First-principles data

Ca on AlP(001) | r2SCAN with HSE06 band edges (remark: this method failed a lab check: a barrier's change between two contacts on one III–V crystal; this method failed a lab check: a barrier's change between two nitrides or other such compounds on Si or Ge) | electron barrier: 0.0329 eV | hole barrier: 2.22 eV